Simulation summary

compound & space group & case & theory & remark & result & expt. \\
\hline
Sn2Ge3Si3 & Amm2 & - & LDA & - & mean atomic volume 23.9 Å3/atom & - \\
Au2AgZn & P4/mmm & - & PBEsol & - & lowest optical-branch frequency at the BZ center (negative for an imaginary mode) 64.80 1/cm & - \\
MoRuNiAl & F-43m & - & HSE06 & - & mean density of states in a window of roughly ±0.2 eV centred on EF 0.415 states/eV per atom; spin polarization near EF 56.21 %; maximum local spin moment 1.341 μ_B & - \\
Ta2RuRh & Fm-3m & - & r²SCAN & - & mean density of states in a window of roughly ±0.2 eV centred on EF 1.373 states/eV per atom; average Fermi velocity 3.375 10⁵ m/s; orientationally averaged unscreened plasma frequency 5.848 eV; (ρλ)_avg over directions 5.990 10⁻¹⁶ Ω m² & - \\
NaAg3SiSe4 & P-43m & in the unit cell of NaAg3TiSe4 & evGW0@r²SCAN & - & computed electronic band gap 1.59 eV & - \\
CsKTl2Pb2 & P4mm & - & HISS & - & mean atomic volume 39.8 Å3/atom & - \\
Pb2ZrTiO6 & Cm & - & HISS & - & incompressibility 123 GPa & PbZr0.5Ti0.5O3 (alloy): bulk modulus = 76 GPa (ceramic, sample possibly porous) \\
TaPd & P4/nmm & - & r²SCAN & - & mean density of states in a window of roughly ±0.2 eV centred on EF 0.507 states/eV per atom; average Fermi velocity 5.090 10⁵ m/s; isotropic shear modulus μ (Hill approximation) 72.29 GPa; Young's modulus (Voigt–Reuss–Hill average) 195.6 GPa; c11 272.4 GPa; c12 229.3 GPa & - \\
MgPt5P & P4/mmm & - & HSEsol & - & mean atomic volume 14.8 Å3/atom & - \\
Cd4S3O & Cm & - & PBEsol & - & computed electronic band gap 0.20 eV & - \\
InSbS3 & Pmn2_1 & in the unit cell of BiSbS3 & rVV10 & doubtful: a control may not isolate what it is meant to, or may not be quite as described & lowest optical-branch frequency at the BZ center (negative for an imaginary mode) -45.01 1/cm & - \\
RuCo4Al5 & P4/mmm & - & MACE-MPA-0 (machine-learned potential) & without LO-TO splitting & highest optical phonon frequency at Γ 368 1/cm & - \\
LiGaS2 & I-42d & - & PBEsol & - & computed electronic band gap 2.99 eV & LiGaS2 (Pna21): band gap = 4.15 eV \\
In2CN2O2 & P63/mmc & - & r²SCAN & - & lowest optical-branch frequency at the BZ center (negative for an imaginary mode) 19.20 1/cm; mean clamped-ion dielectric constant 4.386; n_avg (long-wavelength limit, mean over directions) 2.094; Δn (ne − no) 0.392 & - \\
Mg2GeO4 & Cmc2_1 & - & r²SCAN & - & low-frequency dielectric constant 18.3 & - \\
defect chalcopyrite MnGa2Se4 & - & biaxially strained by -3.6% in the (001) plane & PBEsol & - & lowest optical-branch frequency at the BZ center (negative for an imaginary mode) 67.63 1/cm & - \\